Computed values

| formula | symmetry | case | method | remark | result |
|---|---|---|---|---|---|
| SnGe | P21 | (001) surface, 15.1 Å film, hydrogen-capped | DFT (PBEsol) | - | surface energy relative to the bulk and H2 molecules 0.716 J/m² |
| Ag3SF2(010) surface | Immm, no. 71 | 7.3 Å thick | hybrid DFT (HSE06) | - | density of states within about 0.2 eV of the Fermi level 0.204 states/eV per atom |
| Mn5Si3-type Zr5Si3 | - | Ta_Zr center (8-fold site), site fraction 1/20 | r²SCAN+SOC | - | density of states within about 0.4 eV of the Fermi level 0.482 states/eV per atom |
| Zn4Cu4Hf | I4/mmm, no. 139 | - | vdW-DF2 | - | density of states within about 0.2 eV of the Fermi level 0.322 states/eV per atom |
| MgHf2C | R3m | - | r²SCAN+SOC | - | density of states within about 0.4 eV of the Fermi level 0.568 states/eV per atom |
| SnW3S4Se4 | Pm, no. 6 | neutral Sn_W center (next to 1 S and 5 Se), 24-atom cell, μi = μi(pure element) | rev-vdW-DF2 | doubtful: it includes the strain energy of another functional's geometry | formation energy 4.17 eV |
| TaRh2 | Cmcm | (001) surface, 3.9 Å film | DFT (r2SCAN) | - | surface energy 2.67 J/m2 |
| In2Ir2La(100) surface | I4/mmm, no. 139 | 4.3 Å thick | DFT (PBEsol) | - | surface energy 1.11 J/m2 |
| RhMg2Ca | Cmcm, no. 63 | neutral Rh_Mg center, simulation box of 32 atoms | MGGAC | - | density of states within about 0.4 eV of the Fermi level 0.518 states/eV per atom |
| MoNbTa2Se8 | Imm2, no. 44 | neutral v_Ta center, 24-atom cell, μi = μi(pure element) | SevenNet-0 (machine-learned potential) | doubtful: it includes the strain energy of another functional's geometry | formation energy 2.85 eV |
| Lu2Si2O7 | P21/m, no. 11 | P_O center (site 5 of 5), site fraction 1/28 | hybrid DFT (HSE06) | - | substitution energy 7.68 eV |
| CuPt2 | - | film, in (0001) orientation,, ≈13-Å-thick layer | DFT (r2SCAN) | - | work function 5.67 eV |